Calculated properties

formula	symmetry	functional	bulk modulus B<sub>0</sub> [GPa]
ordered PbS<sub>0.5</sub>Se<sub>0.5</sub>	P2<sub>1</sub>/m, monoclinic	MACE-MPA-0 (machine-learned potential)	46